Calculated properties

transition-state theory on rev-vdW-DF2//r2SCAN+rVV10 run on clean Mo(110), reaction C4H10N* → C4H9* + HN* at a full inhibitor layer of butylamine (bound by BuNH2 → C4H10N* + ½ H2; 5.9 per nm²), 1.54 nm² cell (remark: r2SCAN+rVV10 missed its lab check on layers' densities and losses; the loss may only thin the layer; the product can fall back, so it assumes a further step that takes 1 s; the products may lie far above their lowest places; with estimated vibrations) finished: log10 of the net rate per site in s⁻¹, ignoring competing reactions (150 °C) = -1.0, log10 of the net rate per site in s⁻¹, ignoring competing reactions (250 °C) = 1.8, log10 of the net rate per site in s⁻¹, ignoring competing reactions (350 °C) = 2.4, log10 of the net rate per site in s⁻¹, ignoring competing reactions (450 °C) = 2.1
r2SCAN+rVV10 run on Zr-substituted perovskite SrTiO3 (1 Zr on Ti sites per 4 formula units), (001) film clamped to the lattice of LaNiO3, space group P4 (remark: not checked against measurements; for one orientation of the dopants) finished: strain energy relative to the stress-free cell = 121.5 meV per formula unit, mean in-plane stress (positive if tensile) = -10.5 GPa, imposed biaxial strain (positive if tensile) = -3.72 %
CCSD(T)//ωB97X-D3(BJ) run on dissociation of an isolated MnO2Cl molecule into MnO2 and Cl⁻ upon capture of a free electron (remark: not checked against measurements; some of this molecule's thresholds have a large triples correction; a ground state's spin is unsure; spin-contaminated) finished: thermochemical threshold energy at 0 K = -0.09 eV
HSE06 ΔSCF on r2SCAN+rVV10 geometries run on 2×1-reconstructed Si(100) slab with both atoms of every dimer singly Cl-terminated, N atom (bonded to 3 C; one of 2 alike) of intact adsorbed 1,3-dimethylimidazol-2-ylidene, coverage 0.85 per nm² (remark: a bond of the surface opens; less sure, as electrons probably drifted into a level that the hole pulls down) finished: core-level N 1s binding energy (from the vacuum level of the adsorbate-free surface, calibrated to one measured line) = 406.92 eV
GGA-PBEsol run on ZrO2 in the tetragonal P42/nmc phase with 6.25% germanium substitution on the cation sublattice, clamped to the polar phase's (111) plane at 0% biaxial strain, in its own lowest orientation, one quasi-random Zr30Ge2O64 cell (remark: the same calculation in r2SCAN+rVV10 missed its lab check) finished: energy relative to the polar Pca21 film = -12.7 meV per formula unit
r²SCAN run on amorphous In-Zn mixed oxide with a molar In-to-Zn ratio of 5:1, In atom (bonded to 6 O; 2.63 Å from the defect) at interstitial H (charge +1; as a hydroxyl; nearest metals In at 2.6 Å, In at 2.7 Å, In at 2.7 Å, In at 2.8 Å and In at 3.0 Å) (remark: not checked against measurements; a learned potential made the glass; without the cell's charged background, about 0.2 eV higher per unit of positive charge; with the core hole its sign may differ) finished: initial-state In 1s binding-energy shift (relative to its element's mean in the defect-free film) = -0.09 eV, initial-state In 1s binding-energy shift (relative to the same atom without the defect) = 0.31 eV
transition-state theory on rev-vdW-DF2//r2SCAN+rVV10 (no better than guessing on published processes) run on bare TiN(100) versus methylated amorphous SiO2 (a model of SiOCH), with 2.8 Si-CH3 and 1.4 OH per nm², initial uptake of TiCl4 with no inhibitor, precursor at 10 Pa (remark: this method missed its lab check on sticking probabilities; first steps on ideal surfaces, not a film's selectivity; one patch of a glass that a learned potential made; the slab may have a lower form; this approach missed its lab check on selectivity; uptake on TiN(100) may be too high) finished: log10 of the uptake rate on TiN(100) over that on SiOCH (150 °C) = 4.5, log10 of the uptake rate on TiN(100) over that on SiOCH (250 °C) = 4.5, log10 of the uptake rate on TiN(100) over that on SiOCH (350 °C) = 4.4
r2SCAN+rVV10//rev-vdW-DF2 run on AlH(CH3)Cl(ads) → AlH(CH3)(ads) + Cl(ads) on Al3Sc(111) with mixed Al/Sc termination (remark: this method puts whole depositions too far uphill) finished: reaction energy (each species adsorbed separately) = -0.28 eV
r2SCAN+rVV10 run on α-AlF3(01-12) with one added AlF3 unit, ligand transfer F* + BCl3 → Cl* + BFCl2, which hands Cl to the added Al atom (originally bonded to 5 F; already with 2 Cl in place of as many F), 1.92 nm² cell (remark: this method missed its lab check on barriers; a higher saddle may lie on the way; other bonds change too; the barrier may be largely the molecule's release from another site) finished: reverse barrier (from the adsorbed products) = 0.43 eV
GGA-PBEsol run on antipolar o-Hf0.5Zr0.5O2 (Pbca), clamped to the polar phase's (111) plane at +3% biaxial strain, in its own lowest orientation, one quasi-random Hf16Zr16O64 cell (remark: not checked against measurements) finished: shortest edge of the pseudocubic cell = 5.084 Å, middle edge of the pseudocubic cell = 5.113 Å, longest edge of the pseudocubic cell = 5.299 Å
DD-PBE0 run on interstitial H2 in an amorphous In–Ga–Zn oxide with atomic ratio In:Ga:Zn = 4:2:3, mean over sites beside voids, Fermi level at the conduction band minimum, against H2 gas (remark: a learned potential made the glass; not checked against measurements) finished: formation energy (charge 0, where H2 stays whole) = 0.27 eV
HSE06 ΔSCF on r2SCAN+rVV10 geometries run on a-Ta2O5 with OH coverage of 4.7 nm⁻², surface O atom (bonded to H and Ta, and to Hf of the adsorbate; 0.9 Å below the adsorbate-free surface's top heavy atom; one of 2 alike) beside the adsorbed product of the step O-HfCl3* + H2O → O-HfCl2(OH)* + HCl (earlier: HfCl4 binds at O-H and loses Cl as HCl), coverage 0.79 per nm² (remark: its lab check passed, but had no case like this; one small patch, and a learned potential made the glass; the surface is metastable, as it has a lower form; the product may have lower forms) finished: core-level O 1s binding energy (from the vacuum level of the adsorbate-free surface, calibrated to one measured line) = 536.74 eV, core-level O 1s binding-energy shift (relative to the substrate's own line) = 1.43 eV
GGA-PBEsol run on Ta2Si in No. 140, O_i (remark: not checked against measurements) finished: formation energy relative to that of O's most stable site (extreme Ta-rich limit, where a native defect costs no energy) = 0.75 eV, formation energy relative to that of O's most stable site (extreme Si-rich limit, where a native defect costs no energy) = 0.00 eV, formation energy relative to that of O's most stable site (chemical potentials midway between their two extremes) = 0.00 eV
r2SCAN + a Boltzmann size-effect model run on B2 RhAl in No. 221, (110) top surface, current along [001], single crystal with fully diffuse surfaces (remark: not checked against measurements; its bulk resistivity comes from a calculation that missed its lab check) finished: thin-film resistivity at 295 K (5 nm thick) = 16.2 μΩ cm, thin-film resistivity at 295 K (10 nm thick) = 11.5 μΩ cm, thin-film resistivity at 295 K (20 nm thick) = 8.60 μΩ cm
r²SCAN run on IrSi in Pnma, free-standing 0.58 nm diameter [010] nanowire, 6 atoms per repeat, as Ir3Si3 (remark: not checked against measurements; magnetic here, unlike the bulk, perhaps spuriously) finished: excess energy over the bulk crystal (0 K) = 1.395 eV/atom, excess energy per nominal surface area (0 K) = 2.27 J/m²
scalar-relativistic CCSD(T) run on an isolated pair of neutral In and Os atoms, lowest electronic state found, head-on collision, by centre-of-mass energy (remark: not checked against measurements) finished: distance of closest approach (at 300 eV) = 0.990 Å
GGA-PBEsol run on Rh in No. 225, solute Ni on the (111) surface, unreconstructed, with the B step (close-packed, with a triangular microfacet), on the vicinal (332) surface with terraces 12.3 Å wide, one Ni per 8.0 Å of step, with Ni in place of a top-layer Rh atom at the step's foot finished: height above the unrelaxed step edge = -2.20 Å, offset from the unrelaxed step edge towards the lower terrace = 0.80 Å, shortest Ni-Rh distance = 2.58 Å
r2SCAN-D4//ωB97X-D3(BJ) run on gas-phase dissociative ionization e⁻ + SbH2(tBu) → SbH2⁺ + tBu + 2 e⁻ (remark: not checked against measurements) finished: thermochemical threshold energy at 0 K = 10.64 eV
r2SCAN+rVV10 run on acetylacetone (enol) adsorbed on hydroxylated β-Ga2O3(010), with 5.8 terminal OH and 5.8 bridging OH per nm², coverage 0.73 per nm², intact (remark: at best metastable, as a reacted form is lower in r2SCAN+rVV10) finished: net Bader charge on the adsorbate = 0.04 e, vacuum level shift on adsorption = -0.74 eV
r²SCAN run on monoclinic HfO2, C_O, on the O site with 3 Hf neighbours at a mean 2.08 Å, net spin 0 μB at charge +4 and 1 μB at charge +3, in a metastable form at charge +4 (remark: it has rearranged away from the named sites; this method missed its lab check) finished: transition level above valence band (+4/+3) = 1.58 eV, transition level below conduction band (+4/+3) = 3.00 eV
DD-PBE0 on r2SCAN+rVV10 geometries run on anatase TiO2 with 2 Dy for Ti and 1 O vacancy in 12 formula units, lowest arrangement found, stress-free, space group P1 (remark: not checked against measurements; the anatase cell is partly reconstructed; 4f levels left out) finished: calculated band gap = 4.2 eV
r2SCAN-D4//PBE0-D3(BJ) run on the gas-phase reaction ZnMe(nPr) → ZnMe + nPr (remark: the same calculation in ωB97M-V missed its lab check) finished: bond dissociation enthalpy at 298 K = 262.8 kJ/mol
transition-state theory on ωB97M-V//r2SCAN+rVV10 run on amorphous Al2O3 with 7.2×10¹⁴ OH/cm², reaction [CH3O3S]* + Mo(CO)6 → [CH3O3S]Mo(CO)5* + CO at a full inhibitor layer of methanesulfonic acid (bound by MeSO3H + OH* → CH3SO3* + H2O; 3.6 per nm²), less one molecule per cell,, 1.11 nm² cell, gas at 10 Pa (remark: not checked against measurements; one patch of a glass that a learned potential made; the slab has a lower form; with estimated vibrations) finished: Arrhenius activation energy of the reaction from the adsorbed state (250 °C) = 1.46 eV, log10 of the rate constant of the reaction from the adsorbed state in s⁻¹ (250 °C) = -1.2, log10 of the reverse rate constant in s⁻¹ (250 °C) = 7.4, log10 of the reaction probability per collision (250 °C) = -10.7
ωB97M-V//ωB97X-D3(BJ) run on gas-phase dissociation PH2(vinyl)⁺ → PH2 + C2H3⁺ (remark: not checked against measurements) finished: dissociation energy at 0 K = 3.22 eV
r2SCAN+rVV10 run on gaseous ethyldimethylamine (NEtMe2), C atom (bonded to 3 H and C), isolated molecule finished: bond length C-H = 1.09 Å, bond length C-C = 1.52 Å
B2GP-PLYP-D3(BJ)//ωB97X-D3(BJ) run on gas-phase dissociative ionization e⁻ + SiMe3(SMe) → SiMe2(SMe) + CH3⁺ + 2 e⁻ (remark: not checked against measurements) finished: thermochemical threshold energy at 0 K = 13.54 eV
PBEsol on r2SCAN+rVV10 geometries run on Pca2_1 ZrO2 (010) slab in vacuum (6 cation layers), polar axis c, with 1 HCl taken up on each face per 27 Å² cell (remark: not checked against measurements) finished: surface energy (mean of both faces, relative to the crystal and free HCl at 0 K) = 0.6 J/m2, energy relative to the bulk monoclinic (P21/c) phase and free HCl at 0 K = 211.7 meV per cation, energy of the crystal that it was cut from relative to the bulk monoclinic (P21/c) phase = 52.3 meV per cation, energy change from the bare film (per HCl taken up, negative if favorable) = -1.904 eV
ωB97M-V//ωB97X-D3(BJ) run on gaseous IrHF2, name: difluorohydridoiridium finished: ground-state spin multiplicity = 3
r2SCAN on HSE06 geometries run on 3C-SiC in No. 216, V_Si, 3C polytype, charge -1, spin 3/2, about Td symmetry (remark: such values missed their lab check; not corrected for spin contamination; values under 150 MHz may be the supercell's) finished: zero-field splitting D (spin-spin part only) = 0.00 MHz, size of the zero-field splitting E (spin-spin part only) = 0.00 MHz
LAK run on famatinite-type Cu3SbSe4, r2SCAN structure finished: ballistic conductance per area (across the (001) plane) = 0.0892 ×10¹⁵ S/m², ballistic conductance per area (across the (100) plane) = 0.112 ×10¹⁵ S/m², ballistic conductance per area (across the (110) plane) = 0.114 ×10¹⁵ S/m², ballistic conductance per area (across the (101) plane) = 0.108 ×10¹⁵ S/m², ballistic conductance per area (across the (111) plane) = 0.111 ×10¹⁵ S/m²
ωB97X-D3(BJ) run on gaseous Ni(NMe2)⁻, triplet, anion of: (dimethylamido)nickel (remark: a ground state's spin is unsure) finished: Ni-N distance = 1.865 Å
PW6B95-D3(BJ)//ωB97X-D3(BJ) run on gas-phase oxidative addition of NH3 to Ir(Me-amd)(CO)2 to give IrH(Me-amd)(NH2)(CO)2, Me-amd: N,N'-dimethylacetamidinate (remark: the same calculation in ωB97M-V missed its lab check on transition metals' reaction enthalpies) finished: reaction enthalpy at 298 K = 53.0 kJ/mol